rhombohedral ordered PbSe0.5Te0.5 (space group R-3m, No. 166); DFT (r2SCAN) (remark: without LO-TO splitting); highest optical phonon frequency at Γ 124 cm-1
trigonal Cd4Zn2SeTe5 (space group P3m1, No. 156); DFT (r2SCAN); wavenumber of the lowest-lying optical phonon at the Brillouin zone centre (negative if imaginary) 20.49 cm-1
cubic InNi3 (space group Pm-3m, No. 221), +1.2% uniaxial strain along [001]; DFT (r2SCAN); mass density 9.519 g cm⁻³; nearest-neighbor distance averaged over all atoms 2.604 Å; shortest center-to-vertex distance in the In coordination polyhedron 2.604 Å; longest In–X distance (X = first-shell neighbor) 2.625 Å; mean ε_trans -0.452 %
cubic ZrBa6Se8 (space group Fm-3m, No. 225); DFT (PBEsol); formation enthalpy -1.9 eV/atom
hexagonal GaAl2PdSr2 (space group P-6m2, No. 187); vdW-DF2; formation enthalpy -0.6 eV/atom
cubic ordered W3Ge0.5Si0.5 (space group Pm-3, No. 200); DFT (PBEsol); Poisson's ratio from the Hill-averaged bulk and shear moduli 0.291; longitudinal wave velocity of the polycrystalline aggregate 5.336 km s⁻¹; vt (polycrystal) 2.895 km s⁻¹; Debye temperature ΘD from the average sound velocity 390.8 K
cubic VAg3Se4 (space group P-43m, No. 215); DFT (PBEsol); bulk modulus 26 GPa
monoclinic ZnSn2Cd3O6 (space group C2, No. 5); hybrid DFT (HSE06) (remark: doubtful); conduction-band effective mass 0.99 m_0
tetragonal Ca2RbCsSb2 (space group P4mm, No. 99); MACE-MPA-0 (machine-learned potential); formation enthalpy -0.8 eV/atom
cubic InLa3S (space group Pm-3m, No. 221); hybrid DFT (HSE06); Poisson's ratio from the Hill-averaged bulk and shear moduli 0.268; longitudinal wave velocity of the polycrystalline aggregate 4.140 km s⁻¹; vt (polycrystal) 2.331 km s⁻¹; Debye temperature ΘD from the average sound velocity 240.1 K
tetragonal PdAu2Cr (space group P4/mmm, No. 123); DFT (PBEsol); net magnetic moment μ 1.0 Bohr magnetons per atom
orthorhombic Zr2ScKO6 (space group Imm2, No. 44); DFT (r2SCAN); conduction-band effective mass 1.54 m_0
rhombohedral ordered GaTe0.5S0.5 (space group R3m, No. 160); mBEEF; conduction-band effective mass 0.21 m_0
tetragonal GaRhEu (space group P4/nmm, No. 129); MACE-MPA-0 (machine-learned potential); bulk modulus 52 GPa
orthorhombic Al4HgZn3Sr2 (space group Amm2, No. 38); DFT (r2SCAN); mass density 5.343 g cm⁻³; nearest-neighbor distance averaged over all atoms 2.737 Å; cell length a 6.114 Å; b 6.075 Å; c 11.38 Å; average distance between Zn and its 5 nearest neighbours 2.610 Å
rhombohedral CdCaBr2 (space group R-3m, No. 166); r²SCAN+rVV10+SOC; formation enthalpy -1.6 eV/atom
orthorhombic ReTi2V9 (space group Cmmm, No. 65), +3% biaxial strain in the (010) plane; DFT (PBEsol); V/N 14 Å³/atom
hexagonal LiKS (space group P-6m2, No. 187); WC; wavenumber of the lowest-lying optical phonon at the Brillouin zone centre (negative if imaginary) 136.5 cm-1
Ga2Al2N3Sb (space group Amm2); MVS (remark: doubtful); density of states within about 0.2 eV of the Fermi energy 0.231 states/eV per atom
La3Y3Li3Mg2Al (space group Imm2), on the lattice of La3Y3Zn3Mg2Al; DFT (r2SCAN); nearest-neighbor distance averaged over all atoms 3.200 Å; ⟨dNN⟩ (Li site, 14-fold coordination) 3.465 Å
Al4GaN5 (space group Immm); DFT-LDA; calculated Eg 3.0 eV
ZnCN2 (space group I-4m2); DFT (r2SCAN); calculated smallest direct gap 4.015 eV
trigonal Sc6O (space group P-31m, No. 162); r²SCAN+D3(BJ)-ATM; formation enthalpy -0.9 eV/atom
orthorhombic YLaAg (space group Cmcm, No. 63); r²SCAN-L (remark: doubtful: it includes the strain energy of another functional's geometry); formation enthalpy -0.2 eV/atom